Calculated properties

DFT (r2SCAN) predicts that a (11-20)-oriented surface of ordered ZrNi2In0.5Ga0.5 (P-3m1) (10.4 Å film) has a surface energy per unit area of 1.9 J/m^2.
hybrid DFT (HSE06) gives a (001)-oriented surface of Pd2Au2AgCu2 (C2/m) (11.8 Å film) (remark: doubtful: it includes the strain energy of another functional's geometry) a surface energy per unit area of 1.2 J/m^2.
DFT (PBEsol) predicts that a (11-20)-oriented surface of Sc2SbS (R-3m) (9.5 Å film) has a surface energy per unit area of 1.0 J/m^2.
DFT (r2SCAN) predicts that a (11-20)-oriented surface of RbIrTe2 (R-3m) (10.3 Å film) has a surface energy per unit area of 0.6 J/m^2.
MACE-MPA-0 (machine-learned potential) gives a (110)-oriented surface of TiVO4 (Pmma) (7.9 Å film) a surface energy per unit area of 0.9 J/m^2.
hybrid DFT (HSE06) gives a (001)-oriented surface of NbNiGe (I4/mmm) (19.3 Å film) (remark: doubtful: it includes the strain energy of another functional's geometry) a surface energy per unit area of 2.1 J/m^2.
PET-MAD-S 1.6 (machine-learned potential) predicts that the (100) surface of MgLaZn2In (I-4m2) (6.6 Å film) has a surface energy per unit area of 1.1 J/m^2.
DFT-LDA gives a (001)-oriented surface of HfFeGe (P4/nmm) (6.2 Å film) (remark: doubtful: it includes the strain energy of another functional's geometry) a surface energy per unit area of 1.2 J/m^2.